DFT results

We ran GGA-PBEsol on a (010)-oriented MoMn surface (space group Cmmm) (thickness t = 6.4 Å) (remark: doubtful) and found that its work function is 4.7 eV.

We ran r²SCAN on a (110) film of MoNiSi (about 10 Å thick (on the ordered crystal's own axes), with Nb for the outermost Mo) and found that its net moment is 0.2 μB/atom.

When a neutral Zr_Te center in Li₂ZrTeO₆ (space group R3) (40 atoms per supercell) is calculated with GGA-PBEsol, the mean outward shift of the defect site's first shell of neighbours is 0.130 Å and the largest shift of a host atom is 0.185 Å.

We ran GGA-PBE on a (11-20)-oriented CoCu surface (space group R-3m) (thickness t = 8.6 Å) and found that its density of states within about 0.2 eV of the Fermi level is 0.974 states/eV per atom, its spin polarisation near the Fermi level is -66.05 % and its largest spin moment on one atom is 1.776 μB.

We ran r²SCAN on MgCdZn2SeS3 (space group Cm) (remark: doubtful: it includes the strain energy of another functional's geometry) and found that its energy of mixing from MgCdZn2Se4 and MgCdZn2S4 in the Cm structure is 7.965 meV/atom.

We ran PET-OMAD-S (machine-learned potential) on a (010)-oriented monoclinic Cu₂SnS₃ surface (thickness t = 5.8 Å) and found that its surface energy is 0.4 J/m2.

We ran r2SCAN+rVV10 on a neutral Se_Bi center (next to 3 S and 3 Se) in Bi₂Sb₂S₃Se₃ (space group Cm) (30 atoms per supercell) and found that its calculated widest gap near the Fermi level is 0.201 eV and its calculated gap between filled and empty levels is 0.000 eV.

When a (100)-oriented BaAl₄ surface (space group I4/mmm) (thickness t = 13.6 Å) is calculated with GGA-PBEsol, the work function is 3.5 eV.

When Al₃GaP₄ (space group P-43m) is calculated with GFN1-xTB (tight binding), the highest zone-centre vibration of the computed cell is 368.5 cm⁻¹ and the energy of mixing from AlP and GaP in the F-43m structure is -35.34 meV/atom.

We ran GGA-PBE on a 2D slab of Hf₄S₄TeSe₃ and found that its energy of mixing from HfSSe and HfSTe as such sheets is 0.394 meV/atom.

When a Hf_Sc center in C15 ScAl₂ (space group Fd-3m) (dopant: Hf, 25%) is calculated with GGA-PBEsol, the density of states within about 0.4 eV of the Fermi level is 0.472 states/eV per atom.

When RuIrCu₆Al₈ (space group Cmmm) is calculated with GGA-PBE, the density of states within about 0.4 eV of the Fermi level is 0.296 states/eV per atom.

We ran r2SCAN+D3(BJ) on As substituting for S (site 2 of 3) in Sn2S3Te (space group P3m1) (1 in 12) and found that its lattice constant a is 3.765 Å, its lattice constant c is 12.06 Å, its mean distance from the doped site to its 3 nearest neighbours is 2.674 Å and its change in volume per atom is -1.540 %.

We ran GGA-PBE on the (100) surface of HgTe (space group I-4m2) (5.9 Å film) (remark: doubtful: it includes the strain energy of another functional's geometry) and found that its surface energy is 0.0 J/m2.

When a Sb_As center (site 3 of 4) in Ga₅PAs₄ (space group Cm) (1 in every 12 substituted) is calculated with GGA-PBEsol, the substitution energy is 0.6 eV.

We ran LDA on a neutral Vac_Se center (site 5 of 5) in MgCdZn₃Se₅ (space group Imm2) (30-atom simulation cell, with respect to the elemental phases) (remark: doubtful: it includes the strain energy of another functional's geometry) and found that its defect formation energy is 3.6 eV.

When Pb5S4Se (space group R-3m) is calculated with BLYP, the calculated smallest direct gap is 0.560 eV.

When a 2D slab of ZrTiP₂Cl₂ (space group Pm) (number of layers: 1) is calculated with r2SCAN+D3(BJ), the energy of formation is -1.2 eV/atom.

When a (11-20)-oriented GaAl₃P₃As surface (space group R3m) (thickness t = 9.7 Å) is calculated with HSE06, the ionization energy is 6.0 eV.

When CsK₃Ag₄O₄ (space group Imm2) is calculated with AM05, the calculated band gap is 1.6 eV.

We ran GGA-PBE on the (10-10) surface of delafossite CuScO2 (space group R-3m) (4.6 Å film) (remark: doubtful: it includes the strain energy of another functional's geometry) and found that its surface energy is 2.1 J/m2.

When GaAl3N3P (space group P3m1) is calculated with MACE-MPA-0 (machine-learned potential), the bulk modulus is 142 GPa.

We ran r²SCAN on a (110)-oriented NaI surface (space group Fm-3m) (thickness t = 4.5 Å) and found that its surface energy is 0.2 J/m2.

We ran LDA on a (001)-oriented Na₄OBr₂ surface (space group I4/mmm) (thickness t = 7.3 Å) and found that its surface energy is 0.2 J/m2.

When a Ca_Hg center in cubic perovskite CsHgF₃ (1 in every 7 substituted) is calculated with RPBE, the calculated widest gap near the Fermi level is 1.329 eV and the calculated gap between filled and empty levels is 1.329 eV.

When Al₃In₃Ga₂P₆As₂ (space group P1) is calculated with r²SCAN, the volume is 23 Å³/atom.

We ran LDA on a neutral Na_Si center in NaSi₂ (space group P4₁32) (24 atoms per supercell) and found that its calculated gap between filled and empty levels is 0.000 eV.

We ran GGA-PBEsol on a (001)-oriented NbW₂Si₆ surface (space group Fmmm) (thickness t = 6.8 Å) and found that its work function is 4.5 eV.

When a W_Nb center in YNbSe₄ (space group P2/m) (1 in every 4 substituted) is calculated with rev-vdW-DF2, the lattice constant a is 5.993 Å, the lattice constant b is 3.702 Å, the lattice constant c is 6.700 Å, the mean distance from the doped site to its 6 nearest neighbours is 2.574 Å and the change in volume per atom is -0.927 %.

When CsH (Fm-3m) is measured, the band gap is 4.4 eV (at zero pressure). We ran LDA on rock salt CsH (space group Fm-3m) and found that its calculated widest gap near the Fermi level is 1.948 eV and its calculated gap between filled and empty levels is 1.948 eV.

We ran GGA-PBE on a neutral Vac_Ir center in IrCuAl₄ (space group I422) (24 atoms per supercell) and found that its density of states within about 0.4 eV of the Fermi level is 0.400 states/eV per atom.

When Sc₉AlIn₂N₁₂ (space group C2/m) is calculated with PET-OMat-S+D3(BJ) (machine-learned potential), the bulk modulus is 207 GPa.